{"compound": "MnRuPtGa", "space_group": "No. 160", "method": "DFT (r2SCAN)", "formation energy from the elements [eV atom⁻¹]": -0.52}
{"compound": "Mg3La4Ag", "space_group": "No. 123", "method": "hybrid DFT (HSE06)", "DOS within ~0.2 eV of EF [states/eV per atom]": 0.705}